Simulation summary

| crystal | space group | system | theory | volume [Å^3/atom] |
|---|---|---|---|---|
| RuBaGeO6 | P312 | - | r²SCAN | 14.4 |
| Heusler FeCo2Ge | Fm-3m | -1% biaxial strain in the (001) plane | PBEsol | 11.2 |
| Bi2Sc6SbTe3 | C2/m | (001)-plane biaxial strain: -3% | r²SCAN | 25.3 |
| CoLiCs2I6 | P-3m1 | - | BEEF-vdW | 41.5 |
| Fe5Pt6Co | Cmmm | - | PBEsol | 13.3 |
| La5BaO8 | I-4 | - | HSE06 | 15.8 |
| Hf3Y4 | I4/mmm | (001)-plane biaxial strain: +2% | r²SCAN | 28.1 |
| InPd2Hf | P4/mmm | uniaxially strained by -0.75% along [100] | PBEsol | 17.7 |
| RhScH6 | R-3m | - | MS0 | 7.3 |
| Ti2RuNiBi2 | I-42d | +0.8% biaxial strain in the (001) plane | PBEsol | 19.1 |
| AlGa2BiN4 | C2 | - | r²SCAN | 13.1 |
| Sr3Ga3Ge2TaO14 | P321 | - | HSE06 | 13.7 |